Calculated properties

GaAs doped to 10^19.72 cm⁻³ with beryllium and grown at 1000 °C with the anion chemical potential a fraction 0.7 of the way from the anion-poor to the anion-rich limit
functional: HSE (33% exact exchange) defect energies in mass action
log₁₀ of the valence-band hole concentration in cm⁻³: 19.72
base-10 logarithm of the compensating charge per cubic centimeter: 17.22
dopant chemical potential relative to saturation: -0.189 eV

TiNb5B6S6 (P31m), (0001) surface
functional: r2SCAN
E_surf: 0.0 J m-2